When AuCu2PS4 [I-42m] is calculated with PBEsol, the volume is 17.8 Å³ per atom.